{"formula": "F/Au(100) with 5.9 F atoms nm⁻² adsorbed on the originally clean surface", "case": "lateral cell area of 1.34 nm²", "xc": "r2SCAN+rVV10", "broken back-bond count per simulation cell": 0}
{"formula": "Sc in place of one Ti atom 4.0 Å below the Al-terminated Al3Ti(110) surface", "xc": "rev-vdW-DF2", "remark": "this method missed its lab check on pure metals", "reaction energy ΔE for host + Sc(s) → Sc-substituted host + Ti(s) [eV]": 0.14}
{"formula": "zinc-blende CdTe", "sg": "F-43m", "case": "As on Te's site, with the pure elements as reservoirs", "xc": "DFT-HSE06", "remark": "not checked against measurements", "defect formation energy E^f for a mid-gap Fermi level [eV]": 1.33, "energetically most favorable charge state, Fermi level halfway between VBM and CBM [e]": -1, "formation energy (charge -1, Fermi level at VBM) [eV]": 2.12}
{"formula": "amorphous SiO₂ surface with 1.4 free OH/nm²", "case": "etch step (*O)3SiF + H2O(g) → (*O)2SiF(OH) + *OH (H2O breaking the Si-O back bond), cleavage of the 1.65 Å bond of the Si initially coordinated by F at 1.58 Å and O at 1.63, 1.63 and 1.65 Å, cell area 1.45 nm²", "xc": "r2SCAN+rVV10", "remark": "one patch of a glass that a learned potential made; one site of one small amorphous model; the surface is metastable, as it has a lower form", "newly formed Si–O bond distance in the product state [Å]": 1.62, "newly formed O–H bond distance in the product state [Å]": 0.96}
{"formula": "an O vacancy near the interface of SiO2 on the polar faces of 4H-SiC", "case": "1.7 Å into the amorphous SiO2 from interface 2, the C face, (000-1), of 4H-SiC against SiO2, at a site bonded to 2 Si", "xc": "HISS", "remark": "one site in one model; involves a charge that breaks a bond of the interface's own; the same calculation in HSE06 missed its lab check", "Fermi level above the 4H-SiC VBM at which charge states 0 and -1 have equal formation energy [eV]": 2.68}
{"formula": "wurtzite aluminium nitride", "case": "pair made of a carbon dopant on a nitrogen site and a boron dopant on an aluminum site, charge 0, spin 1/2, about C1 symmetry, nucleus: N with 1 B at 1.66 Å and 3 Al at 1.91 to 1.92 Å, 2.66 Å from the atom with the most spin", "xc": "PBEsol on HSE06 geometries", "¹⁴N Fermi contact hyperfine constant [MHz]": 6.66, "¹⁴N anisotropic hyperfine constant b (A∥ = a + 2b) [MHz]": 2.29, "C_Q(¹⁴N) [MHz]": 1.49, "net unpaired spin inside the atomic Voronoi polyhedron [electrons]": 0.043}
{"formula": "an O vacancy near the interface of Hf0.5Zr0.5O2/SiO2 on Si(001)", "case": "1.1 Å into the amorphous Hf0.5Zr0.5O2 from interface 2, the first interface of SiO2 with Hf0.5Zr0.5O2, at a site bonded to 1 Hf + 2 Zr", "xc": "DFT-HSE06", "remark": "one site in one model", "spin-only total magnetic moment of the supercell, charge state +2 [μ_B]": 0.00, "shortest distance between neighboring atoms across the vacancy, Hf-Zr, charge state +2 [Å]": 3.64}
{"formula": "a free-standing (001) film of 6 cation layers cut from tetragonal (P42/nmc) HfO2", "case": "indexed on a 3.6 × 3.6 × 5.2 Å cell, with 4 H2O taken up on each face per 25 Å² cell", "xc": "r2SCAN+rVV10", "remark": "not checked against measurements; it may have no barrier to the lower form; some molecules are loosely bound and turn easily; sensitive to the arrangement of H; only metastable", "absolute value of the vacuum-level discontinuity across the film [eV]": 0.01}
{"formula": "amorphous In-Ga-Zn oxide (In:Ga:Zn = 1:2:1)", "case": "Ga atom (bonded to 4 O; 3.77 Å from the defect) at interstitial H (charge +1; as a hydroxyl; nearest metals In at 2.6 Å, Zn at 2.7 Å, In at 2.8 Å, Zn at 2.9 Å and In at 3.0 Å)", "xc": "HSE06 on r2SCAN geometries", "remark": "such values missed their lab check; a learned potential made the glass", "⁷¹Ga quadrupole coupling constant (C_Q) [MHz]": 22.8}
{"formula": "the reaction Rh(cod)* → Rh(cyclo[CH2CH2CHCHCH2CHCHCH])* + H* on Rh(100)", "case": "cod: 1,5-cyclooctadiene", "xc": "RPBE//rev-vdW-DF2", "remark": "this method puts whole depositions too far uphill", "Δ_rE for separately adsorbed species [eV]": 0.67}
{"formula": "4H-carborundum", "case": "interstitial aluminum, 4H phase, 1 × 10^20 cm^-3 of defects with charge +1, ignoring phonon scattering by free carriers", "xc": "HSE06 (partly with r2SCAN force constants) + T-matrix and Boltzmann transport", "remark": "the same calculation in r2SCAN missed its lab check on dopants that give free carriers; the defect's scattering is probably a little low; from a small supercell, whose images affect the defect strongly", "lattice thermal conductivity perpendicular to the c axis at 300 K [W/(m·K)]": 220, "phonon thermal conductivity parallel to the c-axis at T = 300 K [W/(m·K)]": 203}
{"formula": "TiN(100) partially O-substituted on the N sublattice at 11.2 per nm², initially bare", "case": "recoil ejection of Ti from the surface, T = 0 K, cell area A = 0.71 nm², outward recoil ⊥ surface, Ti bound to 5 substrate O atoms, height −0.88 Å relative to the topmost atom", "xc": "PBEsol on r2SCAN geometries", "remark": "not checked against measurements; the free atom's calculated spin isn't the real one's", "single-point removal energy of neutral Ti with no geometry optimization [eV]": 7.37}
{"formula": "one cesium atom on an unsupported 1T-phase HfS₂ monolayer with one sulfur vacancy on the upper side", "case": "landing site for approach from below", "xc": "r2SCAN+rVV10", "remark": "this method missed its lab check", "z (mid-plane of the sheet = 0) [Å]": -4.06}
{"formula": "amorphous gallium-zinc oxide (1:5 Ga:Zn)", "case": "Zn atom (bonded to 4 O; 3.68 Å from the defect) at interstitial H (charge -1; as H on metal; nearest metals Zn at 1.6 Å, Zn at 1.7 Å, Zn at 2.5 Å, Zn at 3.0 Å and Ga at 3.0 Å)", "xc": "DFT-r2SCAN", "remark": "not checked against measurements; a learned potential made the glass; usually not the lowest form at this charge; includes a lasting rearrangement of the glass; without the cell's charged background, about 0.2 eV higher per unit of positive charge; with the core hole its sign may differ", "initial-state contribution to the Zn 1s binding energy shift from the average over Zn atoms in the defect-free film [eV]": 0.45, "Zn 1s binding energy shift in the initial-state approximation, relative to the same atom without the defect [eV]": -0.03}
{"formula": "rock-salt MgO:Nb,Li with 2 Nb_Mg and 6 Li_Mg in 16 formula units", "case": "lowest arrangement found, stress-free, space group Fmmm, pseudocubic axes a ≤ b ≤ c", "xc": "DFT-PBEsol", "remark": "the same calculation in PBEsol on the r2SCAN+rVV10 structure missed its lab check", "high-frequency dielectric constant along a": 3.71, "b-axis optical permittivity": 3.66, "c-axis electronic dielectric constant": 3.66}
{"formula": "otherwise hydrogen-covered silicon (001)-(2×1) surface", "case": "reaction GeH3SiH3(g) → GeH2SiH3* + H* (dissociative adsorption) at neighbouring atoms of two dimers in one row (bare Si and bare Si), 2.36 nm² slab cell", "xc": "RPBE//r2SCAN+rVV10", "remark": "not checked against measurements", "ΔE_ads before reaction (negative if bound) [eV]": 0.10, "overall reaction energy, from the separated reactants to the product [eV]": -2.06}